Simulation summary

Crystal  Functional  Shortest Ir(adsorbate)–Ir(surface) bond length [Å]  Shortest C–Ir bond length between adsorbate and surface [Å]  Maximum C-C bond length within the adsorbate [Å]  Longest intra-adsorbate Ir-C bond length [Å]
Ir(CH2CHCCH2)Cp adsorbed on Ir(211)  rev-vdW-DF2  2.63  2.03  1.49  2.23